DFT results

We ran r2SCAN+rVV10 on layered MnLi2O3 and found that its bulk modulus is 131 GPa.
When ZrSc5C4 (C2/m) is calculated with r2SCAN, the formation energy is -0.67 eV/atom.